First-principles data

| Crystal | Symmetry | Functional | Remark | Mean electron effective mass [electron masses] |
|---|---|---|---|---|
| TlLiZn3O4 | Cm | MN15-L | - | 0.57 |
| BeZn2STeSe | C2 | vdW-DF3-opt1 | - | 0.16 |
| AgBO2 | C2/m | MVS | - | 0.72 |
| KHSe | R3m | LDA | - | 0.29 |
| Mg5S4Te | R3m | PBEsol | - | 0.24 |
| CsAg2TlCl4 | P2/m | LDA | doubtful: it relaxed to a cell whose proportions differ from the given one's by over 8% | 0.54 |
| RbIrSe2 | R3m | PBEsol | - | 0.33 |
| CsBeAs | P-6m2 | HSE06 | - | 0.34 |